## Ge3SCl4 (Cc)
HSE06 results
calculated least direct gap: 3.66 eV
calculated band gap with spin-orbit coupling: 3.57 eV

## Sr3Pd6PtB2 (R-3m)
r2SCAN results
states at Fermi level with spin-orbit coupling: 0.19 per eV per atom

## Sc3AlN2 (P63/mmc)
r2SCAN results
electrons per atom (filled shells, Sc 3d): 1.6
band centre from the Fermi level (filled shells, Sc 3d): -2.86 eV
electrons per atom (filled shells, Al 3p): 2.4
band centre from the Fermi level (filled shells, Al 3p): -2.05 eV
electrons per atom (filled shells, N 2p): 4.2
band centre from the Fermi level (filled shells, N 2p): -3.94 eV

## ZrAu3 (Pmmn)
r2SCAN results
interband ε2 (3 eV): 11
interband ε2 (5 eV): 13

## V2O5 (Cmcm)
r²SCAN+rVV10 results
nearest neighbours (V–O): 1.57 Å

## Li8NbO6 (P-1)
r2SCAN results
elastic constant (C44): 90.2 GPa
elastic constant (C55): 65.5 GPa
elastic constant (C66): 65.2 GPa
elastic constant (C14): -5.5 GPa
elastic constant (C15): 14.4 GPa
elastic constant (C16): 0.0 GPa

## CoNi2 (Immm)
r2SCAN results
states at the Fermi level per eV per atom of its element (Co 3d): 0.81
states at the Fermi level per eV per atom of its element (Ni 3d): 0.58

## AgN2HO6 (C2/c)
r²SCAN+rVV10 results
distance to the next valence band: 0.17 eV